Computed values

With DFT-r2SCAN, we obtain for CaS3Y2 [P-3m1] a ⟨q_Bader⟩(Ca) of 1.47 e, a ⟨q_Bader⟩(Y) of 1.74 e and a ⟨q_Bader⟩(S) of -1.65 e.